With DFT-LDA, we obtain for cubic Au (gold) (space group Fm-3m) (+0.75% (111) biaxial strain) (remark: doubtful) a total energy per atom referenced to zero strain of 0.742 meV atom⁻¹.
With PET-OMAD-S+D3(BJ) (machine-learned potential), we obtain for monoclinic Ru2GeSi (space group P21) (+2.4% (010) biaxial strain) a total energy per atom referenced to zero strain of 12.73 meV atom⁻¹ and a mean in-plane stress (negative in compression) of 6.406 GPa.
Calculations on cubic intermetallic ScNi2 (space group Fd-3m) (+2% [001] uniaxial strain) with PET-OMAD-S (machine-learned potential) yield a total energy per atom referenced to zero strain of 2.258 meV atom⁻¹ and a σ (uniaxial, tension positive) of 2.751 GPa.
With r²SCAN+D3(BJ), we obtain for orthorhombic intermetallic CuBi (space group Pmma) (+1% (001) biaxial strain) a total energy per atom referenced to zero strain of 2.003 meV atom⁻¹ and a mean in-plane stress (negative in compression) of 1.585 GPa.